{"formula": "Pd4Au3Ag2In3(0 1 0) slab", "sg": "Imm2", "case": "18.9 Å thick film", "xc": "vdW-DF-cx", "remark": "doubtful: it includes the strain energy of another functional's geometry", "specific surface energy [J/m²]": 1.5}
{"formula": "InTe", "sg": "Fm-3m", "case": "(001) surface, 15.4 Å film", "xc": "GGA-PBEsol", "remark": "doubtful", "specific surface energy [J/m²]": 0.3}